Computed values

amorphous La2Si2O7 network, reaction La-O + H2 → La-H + H-O of one molecule with one La-O bond, at one representative 2.43 Å La–O bond, attacked La coordinated by 8 O, leaving O by 1 Si and 2 La at 108° and 157° to that bond by rev-vdW-DF2 on r2SCAN+rVV10 geometries (remark: barely checked against measurements; a learned potential made the glass; other bonds change too; probably about 0.2 eV too low, to judge by coupled cluster on molecules; the search is unsure in glasses with a metal; includes the molecule's move from another atom, where it may react more easily; the attacked bond doesn't fully break) => ΔE‡ relative to the molecule's lowest minimum beside the bond 1.51 eV
hydroxylated (-111) surface of monoclinic ZrO2 with 4.5 bridging OH groups per nm², Cl atom (bonded to 2 F, and to O of the surface) of intact adsorbed ClF3, θ = 0.75 nm⁻² by HSE06 ΔSCF on r2SCAN+rVV10 geometries (remark: its lab check passed, but had no case like this; at best metastable, as a reacted form is lower; less sure, as electrons probably drifted into a level that the hole pulls down) => BE(Cl 2p3/2) relative to E_vac of the surface prior to adsorption (single-line experimental calibration) 208.85 eV
amorphous InGaZnO_x (In/Ga/Zn molar ratio 1/3/2), O atom (bonded to 2 Ga and 2 Zn; 3.33 Å from the defect) at interstitial H (charge -1; as a hydroxyl; nearest metals Ga at 2.4 Å, Zn at 2.5 Å, In at 2.6 Å, Zn at 2.8 Å and Zn at 2.8 Å) by DFT (r2SCAN) (remark: not checked against measurements; a learned potential made the glass; metals trap two of the electrons, and in HSE06 such forms are almost never as stable as charge +1; without the cell's charged background, about 0.2 eV higher per unit of positive charge; with the core hole its sign may differ) => initial-state O 1s core-level shift (CLS) from the mean O binding energy in the defect-free film 0.63 eV, initial-state O 1s core-level binding energy shift relative to the same atom in the defect-free structure 0.14 eV
Al3Nb [I4/mmm], He bound to the Nb vacancy, He coordinated by 12 Al, vacancy formation energy included, He referenced to He gas and removed Nb to elemental Nb by r2SCAN+rVV10 on rescaled r2SCAN geometries (remark: not checked against measurements) => E_sol (no ZPE) 3.82 eV, ZPE-corrected solution energy (ZPE from r2SCAN) 3.90 eV
a bilayer of GaSe-type GaInS2 (S-In-Ga-S from the bottom) on SnSe2 in AbC AbbA stacking, sites lettered from the bottom, anions in capitals, strained to a common lattice by rev-vdW-DF2 with spin-orbit coupling (remark: not checked against measurements) => computed energy band gap 0.57 eV
the aqueous conversion of [Ba(C2H5O7P2)(H2O)6]⁻ (distorted dodecahedral, singlet, ligand bound by 2 phosphoryl O, protonated at alcohol O and phosphoryl O) to [Ba(C2H5O7P2)(H2O)7]⁻ (capped square antiprismatic, singlet, ligand bound by 2 phosphoryl O, protonated at alcohol O and phosphoryl O), balanced by liquid water; ligand, in any protonation state: 1-hydroxyethane-1,1-diphosphonate by r2SCAN-D4/SMD//B3LYP-D4 with no outer waters (remark: not checked against measurements) => ΔG⦵ at 25 °C 9.3 kJ mol⁻¹
Y segregant at the O-terminated Cu(111)/SiO2(0001) coincidence interface (SiO2 as α-quartz), solute coverage 1 atom per 0.66 nm², 4:1 coincidence cell, 0° rotation, SiO2 strained 2.8% and 2.8% by DFT (r2SCAN) (remark: not checked against measurements; an idealized interface, with no sites tried inside the SiO2; may depend strongly on the coverage; the conductor would break within itself first; the bare oxygen-rich face may have a lower form) => E_seg^FS, solute from a bulk substitutional site in Cu to the Cu fracture surface (negative = binding) -2.11 eV
MgO [Fm-3m], N–N defect pair (N_{O}–N_{O}), charge +4, C2v symmetry, local vibrational mode: the only one, mainly a stretch of N-N by DFT (r2SCAN) (remark: its lab check passed, but had no case like this) => ω_harm 2112 cm-1, harmonic LVM frequency (defect nitrogen pair as ¹⁵N¹⁵N instead of ¹⁴N¹⁴N) 2041 cm-1